DFT results

## zircon-type HfSiO₄, silicon-titanium pair (Si_Hf–Ti_Hf), charge -1, spin 1/2, about Cs symmetry, nucleus: Si with 4 O at 1.62 to 1.63 Å, 3.41 Å from the atom with the most spin
r2SCAN on HSE06 geometries results
Voronoi spin population of the atom: 0.002 electrons

## monoclinic ZrO2 (P21/c), Cl on O's site next to interstitial H, charge +1, spin 1/2, on the O site with 3 Zr at a mean 2.09 Å, about C1 symmetry, nucleus: Zr with 7 O at 2.05 to 2.29 Å, 3.17 Å from the atom with the most spin
DD-PBE0 on HSE06 geometries results
remark: this charge is never the stable one
Voronoi spin population of the atom: 0.130 electrons

## 4H-SiC, chlorine-titanium pair (Cl_C–Ti_Si), 4H polytype, charge 0, spin 1/2, on the quasi-cubic site of C and the quasi-cubic site of Si, about Cs symmetry, nucleus: Si with 4 C at 1.84 to 1.94 Å, 2.7 Å from the atom with the most spin, mean of 2 alike
r2SCAN on HSE06 geometries results
remark: the ground state is unsure
Voronoi spin population of the atom: 0.020 electrons

## GaN, cadmium-scandium pair (Cd_Ga–Sc_Ga), charge 0, spin 1/2, about Cs symmetry, nucleus: Cd with 4 N at 2.14 to 2.28 Å, part of the defect, 2.28 Å from the atom with the most spin
PBEsol on HSE06 geometries results
Voronoi spin population of the atom: 0.036 electrons